## GeTe [No. 160], polar rhombohedral structure, in compression along [10-10], other stresses relaxed
DFT-r2SCAN results
remark: on a k-mesh that may miss the band edges
calculated energy gap E_g when compressively strained by 0%: 0.59 eV
calculated energy gap E_g when compressively strained by 0.8%: 0.50 eV
calculated energy gap E_g when compressively strained by 2%: 0.37 eV
calculated energy gap E_g when compressively strained by 4%: 0.13 eV
calculated energy gap E_g when compressively strained by 6%: 0.00 eV
calculated energy gap E_g when compressively strained by 8%: 0.00 eV

## ScN [No. 225], under uniaxial tension along [100], all other stress components relaxed
HSE06 on r²SCAN geometries results
remark: past the first instability in r2SCAN; on a coarse k-mesh that may miss the band edges
E_g at the highest stress reached with r2SCAN: 1.20 eV

## SiC [No. 186], wurtzite, uniaxial tension along [0001], all other stress components relaxed
DFT-r2SCAN results
remark: on a k-mesh that may miss the band edges
calculated energy gap E_g at tensile strain ε = 0%: 2.65 eV
calculated energy gap E_g at tensile strain ε = 1%: 2.59 eV
calculated energy gap E_g at tensile strain ε = 2.5%: 2.51 eV
calculated energy gap E_g at tensile strain ε = 5%: 2.41 eV
calculated energy gap E_g at tensile strain ε = 7.5%: 2.38 eV
calculated energy gap E_g at tensile strain ε = 10%: 2.42 eV

## AlN [No. 216], cleavage along the (111) plane, split across an interplanar gap of 1.89 Å, exposing aluminum on one face and nitrogen on the opposite face
DFT-r2SCAN results
remark: on a k-mesh that may miss the band edges
calculated band gap at a rigid opening of 0.15 Å: 3.58 eV
calculated band gap at a rigid opening of 0.3 Å: 3.04 eV
calculated band gap at a rigid opening of 0.45 Å: 2.51 eV
calculated band gap at a rigid opening of 0.6 Å: 2.01 eV
calculated band gap at a rigid opening of 0.8 Å: 1.44 eV
calculated band gap at a rigid opening of 1.05 Å: 0.91 eV

## CdS [No. 186], hexagonal wurtzite, shear plane (0001), shear direction [2-1-10], cell otherwise free to deform
HSE06 on r²SCAN geometries results
remark: on a coarse k-mesh that may miss the band edges
E_g at the highest stress reached with r2SCAN: 1.75 eV

## C [No. 227], cleavage along the (310) plane, faces terminated by complementary parts of a single atomic layer
DFT-r2SCAN results
remark: this cut was chosen for its relaxed work, and a flat one may break fewer bonds; on a k-mesh that may miss the band edges
calculated band gap at a rigid opening of 0.15 Å: 4.08 eV
calculated band gap at a rigid opening of 0.3 Å: 3.28 eV
calculated band gap at a rigid opening of 0.45 Å: 2.07 eV
calculated band gap at a rigid opening of 0.56 Å: 1.18 eV
calculated band gap at a rigid opening of 0.6 Å: 0.87 eV
calculated band gap at a rigid opening of 0.8 Å: 0.62 eV

## AlAs [No. 216], relaxed (111)[11-2] shear, constant hydrostatic P = 4 GPa, stress and strain measured from the pressurized state
DFT-r2SCAN results
remark: on a coarse k-mesh that may miss the band edges
E_g at the highest stress reached with r2SCAN: 0.00 eV

## PbS [No. 225], cleavage along the (111) plane, split across an interplanar gap of 1.73 Å, exposing lead on one face and sulfur on the opposite face
DFT-r2SCAN results
remark: on a k-mesh that may miss the band edges
calculated band gap at a rigid opening of 0.15 Å: 0.87 eV
calculated band gap at a rigid opening of 0.3 Å: 0.90 eV
calculated band gap at a rigid opening of 0.45 Å: 0.84 eV
calculated band gap at a rigid opening of 0.6 Å: 0.72 eV
calculated band gap at a rigid opening of 0.8 Å: 0.54 eV
calculated band gap at a rigid opening of 0.95 Å: 0.40 eV